First-principles data

CaHfO2F2 [R3m]; SevenNet-0 (machine-learned potential); volume per atom: 12.5 Å^3/atom
YGaAl2N4 [C2/m]; LAK (remark: doubtful: it relaxed to a cell whose proportions differ from the given one's by over 8%); volume per atom: 10.9 Å^3/atom
SrAl2Si2 [P-3m1]; DFT (r2SCAN); volume per atom: 22.6 Å^3/atom
GaSb-I; DFT-PBEsol; volume per atom: 28.5 Å^3/atom
AgCuAl [P3m1], at 6 GPa; EAM (force field); volume per atom: 14.7 Å^3/atom
Nb2S5 [P2/m]; DFT-PBEsol; volume per atom: 23.8 Å^3/atom
NaLiFe2P2 [P4mm], +1% biaxial strain in the (001) plane; DFT-PBEsol; volume per atom: 14.9 Å^3/atom
InAuO [Cmme]; PET-MAD-S 1.6 (machine-learned potential); volume per atom: 20.2 Å^3/atom